Computed values

gas-phase dissociative electron attachment e⁻ + Ge(Me-amd)2 → Ge(Me-amd)⁻ (rearranged) + Me-amd, Me-amd: N,N'-dimethylacetamidinato
functional: B2GP-PLYP-D3(BJ)//ωB97X-D3(BJ)
remark: not checked against measurements
thermochemical threshold at 0 K: 3.26 eV

the aqueous equilibrium [InBr(H2O)5]²⁺ + Br⁻ ⇌ [InBr2(H2O)4]⁺ + H2O
functional: ωB97M-V/SMD//B3LYP-D4 with no outer waters
remark: this method missed its lab check; the method's mean absolute error on like measurements is 9.3 log units
base-10 logarithm of the binding constant K at 25 °C: 10.4
Δ_rG⦵(25 °C): -59.1 kJ/mol

monoclinic HfO2, Hf-site Be, charge 0, atom: Be with 3 O at 1.54 to 1.62 Å and 1 Hf at 2.78 Å, part of the defect
functional: r²SCAN
remark: metastable, as the same atoms form a lower defect
Be Bader charge q (ground state): 1.73 e

a-Al2O3 between two Mo(110) contacts (6.2 extra O/nm²), O atom (bonded to 4 Al at 1.79 to 2.27 Å; 3.5 Å from the defect's centre; 3.5 Å into the amorphous Al2O3 from the electrode's outer plane) at N on O's site (1.0 Å outside the electrode's outer plane) in a stack
functional: r2SCAN ΔSCF
remark: atoms' shifts narrowly missed their lab check; one small model of the interface; the stack has a lower, rebuilt form; includes a wider rearrangement of the stack; atoms move off their sites; the shift's zero is unsure by a few tenths of an eV
O 1s XPS chemical shift from the mean binding energy 3–5.5 Å from the metal electrode in defect-free amorphous Al2O3: 0.06 eV

elementary step *Hf(NH)F → *Hf(HF)N on the Hf/N-terminated (100) surface of HfN
functional: RPBE//rev-vdW-DF2
remark: probably too high; no saddle, and the path may rise further; a reactant or product has no intact minimum
top of the proposed energy profile, referenced to the adsorbed reactant: 2.80 eV

macedonite (PbTiO3), Ti-site Er, Δμ_i = 0 for all elements, relative to the elemental phases
functional: rev-vdW-DF2 with HSE06 band edges
remark: the guest's 4f shell is frozen; not checked against measurements
midgap formation energy: 0.43 eV
stable charge state q at midgap E_F: -1 e

Y segregated at the Σ9 (221)[1-10] symmetric tilt grain boundary in fcc Cu, 1 solute atom per 0.77 nm²
functional: r²SCAN
remark: only its sign was checked against measurements
Rice-Wang change in work of separation per solute atom, solute left in its as-cleaved position (negative if embrittling): -0.31 eV
change in ideal work of separation per area, solute remaining where cleavage leaves it: -0.06 J m-2

amorphous In-Zn mixed oxide with a molar In-to-Zn ratio of 2:1, O atom (bonded to 2 In and 2 Zn; to 2 In and 1 Zn without the defect; 3.48 Å from the defect) at interstitial H (charge -1; as a hydroxyl; nearest metals Zn at 2.5 Å, In at 2.5 Å, Zn at 2.5 Å, In at 2.9 Å and Zn at 3.1 Å)
functional: LAK on r2SCAN geometries
remark: such values missed their lab check; a learned potential made the glass; it may ionize in a larger cell; metals trap two of the electrons, and in HSE06 such forms are almost never as stable as charge +1
¹⁷O C_Q: -3.91 MHz

rock-salt MgO, Mg-site B paired with Mg-site Sc, charge -1, spin 1/2, about Cs symmetry, nucleus: O with 5 Mg at 1.96 to 2.06 Å, 2.73 Å from the atom with the most spin, mean of 2 alike
functional: r2SCAN on HSE06 geometries
¹⁷O quadrupolar coupling constant C_Q: 1.45 MHz
local spin population from Voronoi analysis: 0.038 electrons

amorphous SiBCN with 8 at.% H (Si28B24N54C8H10 model), reaction B-C + CH3OH → B-OCH3 + H-C of one molecule with one B-C bond, average of 3 typical bonds
functional: PBE0-D3(BJ) on r2SCAN+rVV10 geometries
remark: barely checked against measurements; the glass is a bond-switching model; this glass's gap and easiest reactions may be those of defects; probably about 0.2 eV too low, to judge by coupled cluster on molecules; many such bonds gave no path
ΔE‡ (relative to the separated gas molecule and glass): 1.75 eV

hydroxylated hexagonal La2O3(0001), with 10.0 OH per nm², O atom (in C6H17N2OZr; bonded to H and Zr, and to La of the surface; accepting an H bond from O) of the adsorbed product of the step O-Zr(NEtMe)3* + H2O → O-Zr(NEtMe)2(OH)* + HNEtMe (earlier: Zr(NEtMe)4 binds at O-H and loses NEtMe as HNEtMe), coverage 0.83 per nm²
functional: r2SCAN+rVV10
remark: one of several forms of this termination; the surface is metastable, as it has a lower form; the product may have lower forms
interatomic distance between bonded O and H atoms: 0.96 angstrom
interatomic distance between bonded O and Zr atoms: 2.12 angstrom
adsorbate–surface O–La bond length: 2.63 angstrom
H···acceptor distance of the hydrogen bond accepted from O: 1.92 angstrom
height above the topmost non-hydrogen atom of the adsorbate-free surface: 0.7 angstrom

amorphous indium gallium zinc oxide with an atomic ratio of In:Ga:Zn = 1:4:1, O atom (bonded to 3 Ga; 2.81 Å from the defect) at an O vacancy (charge +2; the missing O was bonded to 2 Ga and 1 Zn; nearest metals Ga at 1.9 Å, Zn at 2.1 Å, Ga at 2.6 Å, Ga at 3.4 Å and Ga at 3.4 Å)
functional: r²SCAN
remark: not checked against measurements; a learned potential made the glass; includes a lasting rearrangement of the glass; without the cell's charged background, about 0.2 eV higher per unit of positive charge; with the core hole its sign may differ
initial-state O 1s binding energy relative to the average for oxygen in the defect-free film: 0.46 eV
initial-state oxygen 1s core-electron binding energy minus that of the same atom without the defect: 0.26 eV

cubic Ta [Im-3m], Li solute
functional: RPBE on r2SCAN geometries
remark: the same calculation in r2SCAN missed its lab check on differences between solutes
equilibrium vacancy-mechanism diffusion activation energy Q, measured from its lowest-energy site: 3.50 eV

amorphous SiO2 with 4.1 OH per nm², reaction O-H* + SiH3(NiPr2) → O-SiH2(NiPr2)* + H2 (first ligand exchange), 1.45 nm² cell
functional: transition-state theory on HSE06-D3(BJ)//r2SCAN+rVV10
remark: r2SCAN+rVV10 missed its lab check on barriers; one patch of a glass that a learned potential made
decadic logarithm of the unimolecular rate constant (s⁻¹) for reaction of the adsorbed complex at 100 °C: -8.7
decadic logarithm of the unimolecular rate constant (s⁻¹) for reaction of the adsorbed complex at 200 °C: -4.2
decadic logarithm of the unimolecular rate constant (s⁻¹) for reaction of the adsorbed complex at 300 °C: -1.3
decadic logarithm of the unimolecular rate constant (s⁻¹) for reaction of the adsorbed complex at 400 °C: 0.8

surface-hydroxylated m-ZrO2(-111) (4.5 OH_br/nm²), Cl atom (bonded to Zr of the surface; one of 2 alike) of reacted PCl3 (split into ClP (on O) and 2 × Cl (on Zr)), at a coverage of 0.75/nm²
functional: r2SCAN ΔSCF on r2SCAN+rVV10 geometries
remark: its lab check passed, but had no case like this; other products may be lower
Cl 2p3/2 BE (vs. E_vac of the adsorbate-free surface, one-point calibration to experiment): 202.09 eV

CuAu-I ordered In0.5Ga0.5As, As-site S paired with the H interstitial, alloy with ordered site occupancies, energetically preferred defect structure taken separately for each charge
functional: DD-r2SCAN
remark: not checked against measurements
Ω_rel at q = 0: 4.7 Å³
dE_f/dε for biaxial strain in the (001) plane, tension positive, q = 0: -37 meV/%
lower limit over orientations of the formation energy vs. tensile strain slope, [100] uniaxial stress in the tetragonal setting, charge 0: -41 meV/%
formation energy change per unit tensile strain under uniaxial stress along [100] (tetragonal axes), highest value over orientations, q = 0: 4 meV/%

CF2 on clean Ru(10-10), molecularly adsorbed at 1.09 per nm²
functional: r2SCAN+rVV10
remark: at best metastable, as a reacted form is lower in r2SCAN+rVV10
adsorption-induced deformation energy of the surface: 0.09 eV
distortion energy of the adsorbate, E_dist,ads: 0.32 eV
interaction energy of the strained adsorbate and surface in the distortion/interaction analysis: -3.42 eV
change in nonlocal dispersion energy on adsorption: -0.26 eV
adsorption ΔZPE: 0.05 eV
highest harmonic vibrational frequency of the adsorbate: 1025 cm-1

amorphous form of Ga2O3, O atom (neighbours Ga at 1.88 Å (which has 4 O), Ga at 1.90 Å (4 O), Ga at 1.94 Å (4 O); 2.56 Å from the defect) at an O vacancy (charge 0; the missing O was bonded to 3 Ga; nearest metals Ga at 1.4 Å, Ga at 1.8 Å, Ga at 2.2 Å, Ga at 2.8 Å and Ga at 3.0 Å), smeared by 1 eV, energy axis anchored to the peak position measured for ZnO
functional: r2SCAN with half a core hole
remark: not checked against measurements; a learned potential made the glass
O K-edge XAS peak cross-section (1st of 3 peaks): 1.39 Mb
peak absorption cross section at the oxygen K edge (2nd peak out of 3): 0.97 Mb
absolute height of the 3rd of 3 oxygen K-edge absorption peaks: 0.66 Mb

16-formula-unit anatase TiO2 cell containing 1 Bi_Ti and 1 F_O, lowest-energy configuration found, zero stress, space group P1, axes of the ideal anatase cell with a ≤ b
functional: PBEsol on r2SCAN+rVV10 geometries
remark: not checked against measurements; functionals give different space groups
avg. Ti Born effective charge (BEC, aa component): 6.30 e
avg. Ti Born effective charge (BEC, bb component): 6.44 e
average dynamical effective charge of titanium in the c direction: 5.63 e
avg. Bi Born effective charge (BEC, aa component): 4.22 e
avg. Bi Born effective charge (BEC, bb component): 5.41 e
average dynamical effective charge of bismuth in the c direction: 5.05 e

amorphous In-Ga mixed oxide with a molar In-to-Ga ratio of 1:1, O atom (bonded to 1 In and 2 Ga; 3.70 Å from the defect) at an O vacancy holding one H (charge -1; as H on metal; the missing O was bonded to 4 In; nearest metals In at 2.0 Å, In at 2.1 Å, In at 2.3 Å, In at 2.4 Å and In at 3.8 Å)
functional: LAK on r2SCAN geometries
remark: such values missed their lab check; a learned potential made the glass; it may ionize in a larger cell; metals trap two of the electrons, and in HSE06 such forms are almost never as stable as charge +1
¹⁷O C_Q: 4.68 MHz

gas-phase dissociative ionization e⁻ + Ti(vinyl)(NMe2)3 → Ti(NMe2)3 + C2H3⁺ + 2 e⁻
functional: r2SCAN-D4//ωB97X-D3(BJ)
remark: not checked against measurements
thermochemical threshold at 0 K: 11.86 eV

vacancy-compensated Al-doped ZnO in the layered hexagonal phase, kept flat, with 12.5% Al and 6.25% vacancies per cation site, zero external stress, random alloy modelled by one Zn39Al6O48 SQS
functional: r²SCAN
unit-cell parameter a: 3.390 angstrom
cell parameter c: 4.409 angstrom

the reaction ScCp2Cl* → ScCp2* + Cl* on Al/Sc-terminated Al3Sc(111) precovered with 6.9 Cl per nm², 2.03 nm² cell
functional: RPBE//rev-vdW-DF2
remark: the barrier may be too high, as the path starts above the reactants' lowest state
transition-state energy relative to that on the clean surface, both referenced to the gas phase: 1.70 eV

amorphous indium gallium zinc oxide with an atomic ratio of In:Ga:Zn = 3:2:1, O atom (neighbours Ga at 1.83 Å (which has 4 O), Zn at 1.86 Å (4 O), In at 2.17 Å (6 O); 2.95 Å from the defect) at an O vacancy (charge 0; the missing O was bonded to 2 In and 1 Zn; nearest metals In at 1.6 Å, In at 2.3 Å, Ga at 2.8 Å, Zn at 2.9 Å and Ga at 3.4 Å)
functional: r2SCAN with half a core hole
remark: such values missed their lab check; a learned potential made the glass
O K-edge XAS onset shift vs. the same atom in the defect-free structure: 0.20 eV
centre-of-gravity shift of the O K-edge absorption spectrum with respect to the same atom in the defect-free cell: 0.13 eV